Simulation summary

crystal	symmetry	case	functional	magnetic moment [μB/atom]
Fe2TeS6	P42/mnm, tetragonal	at 10 GPa	AM05	0.31